DFT results

trigonal VTa4HfC6 [P-3m1] by r2SCAN+D3(BJ)-ATM => formation energy -0.79 eV per atom